Calculated properties

amorphous indium-zinc oxide (5:1 In:Zn), In atom (neighbours O at 2.07, 2.08, 2.35 and 2.41 Å; H at 1.81 Å; nearest metal In at 3.22 Å; 1.81 Å from the defect) at an O vacancy with one H 2.8 Å away (charge -1; as H on metal; the missing O was bonded to 2 In and 1 Zn; the metals nearest to the vacant site are In at 1.8 Å, Zn at 1.9 Å, In at 2.5 Å, Zn at 2.7 Å and In at 3.6 Å) by r2SCAN (remark: not checked against measurements; a learned potential made the glass; it may ionize in a larger cell; metals trap two of the electrons, and in HSE06 such forms are almost never as stable as charge +1; without the cell's charged background, about 0.2 eV higher per unit of positive charge; with the core hole its sign may differ) -> initial-state In 1s core-level binding energy shift relative to the In average in the defect-free film 0.40 eV, defect-induced initial-state shift in the In 1s binding energy of the same atom 0.03 eV
amorphous indium-gallium oxide (2:1 In:Ga), In atom (bonded to 6 O; 2.90 Å from the defect) at interstitial H (charge -1; as a hydroxyl; nearest metals In at 2.6 Å, In at 2.6 Å, In at 2.8 Å, In at 2.9 Å and In at 3.3 Å) by r2SCAN (remark: not checked against measurements; a learned potential made the glass; metals trap two of the electrons, and in HSE06 such forms are almost never as stable as charge +1; without the cell's charged background, about 0.2 eV higher per unit of positive charge; with the core hole its sign may differ) -> initial-state In 1s core-level binding energy shift relative to the In average in the defect-free film -0.30 eV, defect-induced initial-state shift in the In 1s binding energy of the same atom 0.05 eV